Simulation summary

At the PBEsol+U level, the (010) surface of NiV2O6 in Amm2 (10.7 Å film) shows a magnetic moment of 0.22 μB per atom.